{"formula": "NaV2O5", "sg": "Pmn21", "xc": "r²SCAN+U", "mean electron mass [m_e]": 35.00}
{"formula": "Cs4AgI2Cl", "sg": "P2/m", "xc": "r²SCAN+rVV10", "mean electron mass [m_e]": 0.73}